Simulation summary

A bismuth atom occupying a zinc lattice site (BiZn) in sphalerite ZnTe (in its lowest form at each charge) was studied in HSE06 (remark: not checked against measurements), where its elastic dipole P at charge +1, Fermi level at the valence band maximum, with P<sub>ij</sub> = P δ<sub>ij</sub> (positive for expansion of the host) equals 9.4 eV.